[optB86b-vdW on r2SCAN geometries] titanium disilicide (TiSi2) (space group Fddd), Ni_i center (remark: not checked against measurements): solution energy (against bulk Ni) = 0.47 eV
[rev-vdW-DF2] CH3C(O)CHC(O)CH3(a) + O(a) → CH3C(O)CHC(CH2)O(a) + OH(a) on the Ru(10-11) slab, acac: acetylacetonate (remark: not checked against measurements): reaction energy (each species adsorbed separately) = 0.03 eV
[ωB97M-V without VV10//ωB97X-D3(BJ)] gaseous InOF, name: fluorooxoindium: dipole moment = 2.51 D
[DD-PBE0 on HSE06 geometries] zinc-blende Si0.5Ge0.5, Cu_i center, an ordered alloy, charge 0, spin 1/2, about Td symmetry, nucleus: Ge with 4 Si at 2.40 to 2.41 Å, 4.86 Å from the atom with the most spin, mean of 4 alike (remark: probably depends on the cell's size; the isotropic part lacks core polarization): isotropic ⁷³Ge hyperfine coupling a = -31.6 MHz, axial ⁷³Ge hyperfine coupling b (A∥ = a + 2b) = -0.86 MHz
[DFT-r2SCAN] near-interface V_O for SiO2 on the polar c-plane faces of 4H-SiC, 5.2 Å into the amorphous SiO2 from interface 1, the Si face, (0001), of 4H-SiC against SiO2, total charge 0, reaction: Si-Si + H2 → Si-H + H-Si (remark: one path at one site in one model; not checked against measurements): forward barrier = 2.00 eV, reverse barrier = 3.27 eV, reaction energy (final less initial state) = -1.27 eV
[DFT-PBEsol] ditungsten nitride (W2N) (space group I41/amd), random distribution of Cl on the N sublattice, concentration 36% on the nitrogen sublattice, 12.0 per 100 sites overall (remark: the lattice partly rebuilt itself on relaxing; a cell changed shape, which a film might not allow; not fully relaxed): shortest distance from Cl to the nearest Cl = 2.60 Å, shortest distance from Cl to the nearest N = 2.41 Å, shortest distance from Cl to the nearest W = 2.28 Å, shortest distance from N to the nearest N = 2.55 Å, shortest distance from N to the nearest W = 1.93 Å, shortest distance from W to the nearest W = 2.44 Å
[DFT (LDA)] 4-formula-unit SrTiO3 perovskite supercell with 1 Hf substituted for Ti, (111) film clamped to the lattice of SrRuO3, space group P1, pseudocubic axes a ≤ b ≤ c, single domain at 0 K and fixed strain (remark: the same calculation in r2SCAN+rVV10 missed its lab check; functionals disagree over twofold along one direction; for one orientation of the dopants; the cell is polar, so this may be a frozen ferroelectric's response; omits the quantum motion that keeps real SrTiO3 non-polar): lowest principal static permittivity = 69.1, middle principal static permittivity = 181, highest principal static permittivity = 306
[HSE06-D3(BJ)//r2SCAN+rVV10] otherwise bare Si(001)-(2×1), reaction SiCl2* → SiCl* + Cl* (decomposition of an adsorbed fragment; the group's Cl moves to a surface Si atom that is bonded to its site) bridging neighbouring atoms of two dimers in one row (Si and Si), cell cross-section 2.36 nm² parallel to the surface (remark: r2SCAN+rVV10 missed its lab check on barriers; a state with two lone dangling bonds may have a lower, spin-polarized form; the saddle covers only part of the step): activation barrier = 0.58 eV, reverse barrier = 0.84 eV
[DFT-PBEsol] Σ11 (113)[1-10] symmetric tilt grain boundary in rock-salt TiN (remark: not checked against measurements): grain boundary energy = 2.869 J/m²
[harmonic transition-state theory on optB88-vdW//rev-vdW-DF2] reaction MoH2Cp2* → MoH2(Cp)* + (Cp)* on Mo/N-terminated β-Mo2N(001) (remark: the same calculation in rev-vdW-DF2 missed its lab check on barriers; it probably has a faster way to split): log10 of the forward rate constant in s⁻¹ (200 °C) = 12.8, log10 of the forward rate constant in s⁻¹ (300 °C) = 12.9, log10 of the forward rate constant in s⁻¹ (400 °C) = 13.0, log10 of the backward rate constant in s⁻¹ (300 °C, per site at unit coverages) = 8.9, log10 of the reaction probability per collision from the gas (300 °C) = 0.0
[r2SCAN+rVV10] methylated amorphous SiO2 (a model of SiOCH), with 2.8 Si-CH3 and 1.4 OH per nm², reaction O-H* + Si2Cl6 → O-Si(SiCl3)Cl2* + HCl, 1.45 nm² cell (remark: one patch of a glass that a learned potential made; the slab may have a lower form): H-Cl distance at the transition state (a bond that the reaction forms) = 1.80 Å, Si-O distance at the transition state (a bond that the reaction forms) = 1.78 Å, O-H distance at the transition state (a bond that the reaction breaks) = 1.04 Å, Si-Cl distance at the transition state (a bond that the reaction breaks) = 2.50 Å, lower bound on the transition state's imaginary frequency = 109 cm-1, zero-point correction to the transition-state energy (relative to the separated reactants) = -0.02 eV
[r2SCAN+rVV10] β-Si3N4(0001) (NH2: 6.0 nm⁻², NH: 6.0 nm⁻²), etch step (*N)2(*NH)SiH + HF(g) → (*N)2(*NH)SiF + H2(g) (HF replacing H), computational cell spanning 1.50 nm² in the surface plane (remark: not checked against measurements): adsorption energy before reaction (negative if bound) = -0.61 eV, reaction energy (from the separated reactants to the separated products) = -1.63 eV, reaction energy (from the separated reactants to the adsorbed products, before desorption) = -1.70 eV, desorption energy of the gaseous product = 0.07 eV
[DFT-PBEsol] anatase TiO2 with 2 Lu for Ti and 1 O vacancy in 16 formula units, lowest arrangement found, stress-free, space group P1, the ideal anatase cell's axes a ≤ b, single domain at 0 K and fixed strain (remark: the same calculation in r2SCAN+rVV10 missed its lab check; functionals disagree on whether it's polar; the cell is polar, so this may be a frozen ferroelectric's response): mean static permittivity = 48.9, static permittivity along a = 69.1, static permittivity along b = 53.1, static permittivity along c = 24.6
[RPBE//rev-vdW-DF2] CH3CH2CH2CH3* → CH3CH2CH2CH2* + H* on Co/Si-terminated CoSi(100) (remark: not checked against measurements): reaction energy (each species adsorbed separately) = 0.43 eV
[rev-vdW-DF2//r2SCAN+rVV10] HBr on F-terminated wurtzite ZnO(10-10), 11.9 F per nm², coverage 0.75 per nm², reacted: split into Br (on Zn) and H (on O), 1 Br-H bond opened (remark: not checked against measurements; the surface is metastable, as it has a lower form; other products may be lower): reactive adsorption energy from the gas (negative if exothermic) = -1.06 eV
[r2SCAN+rVV10] wurtzite Ga0.75Sc0.25N with 50% Al on the cation sublattice, stress-free, Al24Sc12Ga12N48 SQS supercell, one configuration: effective coordination number of N = 3.8, mean bond length of N = 1.945 Å